Calculated properties

GaO₄V (Cmcm, #63) / LDA / static dielectric constant: 10
GeSi₃WZr₃ (Pm, #6) / PET-OMat-S (machine-learned potential) / lowest optical phonon at the zone centre (negative if imaginary): 109.8 cm⁻¹
paramontroseite O₂V, +2% biaxial strain in the (001) plane / HSE06 / largest spin moment on one atom: 0.897 μB / energy relative to the unstrained cell: 7.724 meV/atom / mean in-plane stress, positive in tension: 5.973 GPa
AuCa₂Zn₃ (R3̄m, #166) / r2SCAN / density of states within about 0.2 eV of the Fermi level: 0.492 states/eV per atom / Drude plasma energy (mean over directions): 6.052 eV / Drude plasma energy (in the basal plane): 6.161 eV / Drude plasma energy (along c): 5.827 eV / resistivity times mean free path, ρλ (mean over directions): 11.01 10⁻¹⁶ Ω m² / resistivity times mean free path, ρλ (in the basal plane): 10.32 10⁻¹⁶ Ω m²
HfMoN (P4/nmm, #129) / PET-MAD-S 1.6 (machine-learned potential) / volume: 13 Å³/atom
CaLa₂Se₄ (Fd3̄m, #227) / HSE06 / computed band gap: 3.1 eV
Fe₂WZr (P4/mmm, #123) / PET-OMat-S (machine-learned potential) / elastic constant C44: 50.09 GPa / Poisson's ratio (Hill average): 0.385 / longitudinal speed of sound in a polycrystal: 4.835 km/s / transverse speed of sound in a polycrystal: 2.090 km/s / elastic Debye temperature: 286.6 K
HfO₆TaY (P4₂nm, #102) / PBEsol / computed band gap: 3.5 eV